DFT results

When a freestanding (111)-oriented monoclinic ZrO₂ (P21/c) thin film with a thickness of 5 cation layers (surface loading of 2 H₂O for every 49 Å² of each face) is calculated with PBEsol on r2SCAN+rVV10 geometries (remark: not checked against measurements), the energy with respect to the bulk monoclinic (P21/c) phase and isolated H₂O at 0 K is 87.1 meV per cation.
We ran r2SCAN+rVV10 on an unsupported 6-cation-layer (010) slab cleaved from ferroelectric o-HfO₂ (Pca21) (polarization along c, H₂O adsorbed on both sides, 2 per side per 26 Å² surface cell) (remark: not checked against measurements) and found that its energy with respect to the bulk monoclinic (P21/c) phase and isolated H₂O at 0 K is 7.0 meV per cation and its relative energy of the parent bulk polymorph, referenced to bulk monoclinic P21/c is 44.8 meV per cation.
We ran one-shot HSE06 on r2SCAN+rVV10 orbitals and geometries on a free-standing (111) film of 5 cation layers cut from non-polar orthorhombic (Pbcn) Hf0.5Zr0.5O2 (indexed on a 4.9 × 5.7 × 5.2 Å cell, Hf and Zr in alternate planes, with 4 H2O taken up on each face per 48 Å² cell) (remark: not checked against measurements) and found that its energy with respect to the bulk monoclinic (P21/c) phase and isolated H₂O at 0 K is 11.8 meV per cation and its relative energy of the parent bulk polymorph, referenced to bulk monoclinic P21/c is 82.2 meV per cation.